Simulation summary

r²SCAN+rVV10 with HSE06 band edges predicts that P4/nmm LaCuOSe(102) on Pm-3m BaSnO3(110) has a valence band offset of LaCuOSe with respect to BaSnO3 of 2.68 eV and a conduction band offset of LaCuOSe with respect to BaSnO3 of 2.72 eV.
r²SCAN+rVV10 with HSE06 band edges gives the MoSe2(0001) [P6_3/mmc]/Cs2HgO2(001) [I4/mmm] interface a valence band offset of MoSe2 with respect to Cs2HgO2 of -0.384 eV and a conduction band offset of MoSe2 with respect to Cs2HgO2 of -2.39 eV.
r²SCAN+rVV10 with HSE06 band edges predicts that the SrWO4(101) [I4_1/a]/Al2O3(01-12) [R-3c] interface has a valence band offset of SrWO4 with respect to Al2O3 of -0.588 eV and a conduction band offset of SrWO4 with respect to Al2O3 of -2.84 eV.
r²SCAN+rVV10 with HSE06 band edges gives the TbN(100) [Fm-3m]/Al2O3(01-12) [R-3c] interface (remark: 4f levels left out) a valence band offset of TbN with respect to Al2O3 of 3.05 eV and a conduction band offset of TbN with respect to Al2O3 of -4.42 eV.
r²SCAN+rVV10 with HSE06 band edges predicts that Pnma BaCu2S2(101) on P-6m2 InSe(0001) has a valence band offset of BaCu2S2 with respect to InSe of 0.724 eV and a conduction band offset of BaCu2S2 with respect to InSe of 1.65 eV.
r²SCAN+rVV10 with HSE06 band edges predicts that the Nd2O2Te(101) [I4/mmm]/Dy2O2Te(101) [I4/mmm] interface, fit 2 (remark: 4f levels left out) has a valence band offset of Nd2O2Te with respect to Dy2O2Te of -0.0662 eV and a conduction band offset of Nd2O2Te with respect to Dy2O2Te of 0.439 eV.
r²SCAN+rVV10 with HSE06 band edges predicts that the CaSb2O6(10-12) [P-31m]/GeAsSe(001) [Pnna] interface has a valence band offset of CaSb2O6 with respect to GeAsSe of -1.79 eV and a conduction band offset of CaSb2O6 with respect to GeAsSe of 0.741 eV.
r²SCAN+rVV10 with HSE06 band edges gives the Sr2B2O5(001) [P2_1/c]/CdF2(110) [Fm-3m] interface a valence band offset of Sr2B2O5 with respect to CdF2 of 2.11 eV and a conduction band offset of Sr2B2O5 with respect to CdF2 of 3.06 eV.